Simulation summary

At the GGA-PBEsol level, GePd<sub>2</sub>Pt<sub>2</sub>V (Pmmm) shows a cell volume per atom of 15.8 Å^3/atom. According to MACE-MPA-0+D3(BJ) (machine-learned potential), HfGe3O8 (Cm) has a cell volume per atom of 11.9 Å^3/atom.